At the DD-r2SCANH with spin-orbit coupling level, NaZnP [#194] shows an excess of the least direct gap over the band gap by DD-r2SCANH of 0.00 eV.

According to DD-r2SCANH with spin-orbit coupling, SrAlTaO₅ [#15] has an excess of the least direct gap over the band gap by DD-r2SCANH of 0.09 eV.

At the DD-r2SCANH with spin-orbit coupling level, CsLiSO4 [F-43m] shows an excess of the least direct gap over the band gap by DD-r2SCANH of 0.00 eV.

At the DD-r2SCANH level, MgBeSi₂N₄ [#7] shows an excess of the least direct gap over the band gap by DD-r2SCANH of 0.31 eV.

At the DD-r2SCANH with spin-orbit coupling level, RaAl₂Se₄ [#97] shows an excess of the least direct gap over the band gap by DD-r2SCANH of 0.00 eV.

At the DD-r2SCANH with spin-orbit coupling level, YCl₃ [#148] shows an excess of the least direct gap over the band gap by DD-r2SCANH of 0.22 eV.

According to DD-r2SCANH with spin-orbit coupling, CsTlTi2O5 [Cm] has an excess of the least direct gap over the band gap by DD-r2SCANH of 0.02 eV.

According to DD-r2SCANH with spin-orbit coupling, Hg4O2BrF [P-1] has an excess of the least direct gap over the band gap by DD-r2SCANH of 0.19 eV.

At the DD-r2SCANH with spin-orbit coupling level, corundum-type Mg₄Ta₂O₉ [#165] shows an excess of the least direct gap over the band gap by DD-r2SCANH of 0.00 eV.

According to DD-r2SCANH with spin-orbit coupling, CaGeF6 [P-31c] has an excess of the least direct gap over the band gap by DD-r2SCANH of 0.00 eV.

At the DD-r2SCANH level, KScSiO₄ [#82] shows an excess of the least direct gap over the band gap by DD-r2SCANH of 0.00 eV.

According to DD-r2SCANH with spin-orbit coupling, PaO₂Cl [#63] has an excess of the least direct gap over the band gap by DD-r2SCANH of 0.19 eV.

At the DD-r2SCANH with spin-orbit coupling level, Nowotny–Juza LiZnAs shows an excess of the least direct gap over the band gap by DD-r2SCANH of 0.00 eV.

According to DD-r2SCANH with spin-orbit coupling, Ba₂CuO₂Cl [#160] has an excess of the least direct gap over the band gap by DD-r2SCANH of 0.03 eV.

At the DD-r2SCANH with spin-orbit coupling level, LuAlCl₆ [#146] shows an excess of the least direct gap over the band gap by DD-r2SCANH of 0.10 eV.

According to DD-r2SCANH with spin-orbit coupling, RbF₂ [#139] has an excess of the least direct gap over the band gap by DD-r2SCANH of 0.00 eV.

According to DD-r2SCANH with spin-orbit coupling, Ba₃SiO₃ [#64] has an excess of the least direct gap over the band gap by DD-r2SCANH of 0.00 eV.

According to DD-r2SCANH with spin-orbit coupling, BaGaF₅ [#19] has an excess of the least direct gap over the band gap by DD-r2SCANH of 0.00 eV.

According to DD-r2SCANH with spin-orbit coupling, Ca3PbHgO6 [R-3c] has an excess of the least direct gap over the band gap by DD-r2SCANH of 0.07 eV.

At the DD-r2SCANH with spin-orbit coupling level, calcite LuBO3 [R-3c] shows an excess of the least direct gap over the band gap by DD-r2SCANH of 0.33 eV.

At the DD-r2SCANH with spin-orbit coupling level, NaLi₃MoO₅ [#2] shows an excess of the least direct gap over the band gap by DD-r2SCANH of 0.03 eV.

At the DD-r2SCANH level, ScAl(OH)₆ [#146] shows an excess of the least direct gap over the band gap by DD-r2SCANH of 0.03 eV.

At the DD-r2SCANH with spin-orbit coupling level, rhombohedral BiI₃ [#148] shows an excess of the least direct gap over the band gap by DD-r2SCANH of 0.09 eV.

At the DD-r2SCANH with spin-orbit coupling level, Rb2TaOF5 [I4] shows an excess of the least direct gap over the band gap by DD-r2SCANH of 0.00 eV.

At the DD-r2SCANH with spin-orbit coupling level, IrSCl3 [C2] shows an excess of the least direct gap over the band gap by DD-r2SCANH of 0.08 eV.

At the DD-r2SCANH with spin-orbit coupling level, Li3CuCl4 [P-43m] shows an excess of the least direct gap over the band gap by DD-r2SCANH of 0.01 eV.

According to DD-r2SCANH with spin-orbit coupling, TiGe₂O₆ [#136] has an excess of the least direct gap over the band gap by DD-r2SCANH of 0.00 eV.

According to DD-r2SCANH with spin-orbit coupling, Lu₃TaO₇ [#20] has an excess of the least direct gap over the band gap by DD-r2SCANH of 0.14 eV.

According to DD-r2SCANH with spin-orbit coupling, NaLaS2 [P63/mmc] has an excess of the least direct gap over the band gap by DD-r2SCANH of 0.26 eV.

According to DD-r2SCANH, NaB₂CO₅ [#1] has an excess of the least direct gap over the band gap by DD-r2SCANH of 0.08 eV.

At the DD-r2SCANH with spin-orbit coupling level, vacancy-ordered double perovskite Rb₂PdCl₆ shows an excess of the least direct gap over the band gap by DD-r2SCANH of 0.05 eV.

At the DD-r2SCANH level, Be₅(BF₄)₂F₈ [#81] shows an excess of the least direct gap over the band gap by DD-r2SCANH of 0.00 eV.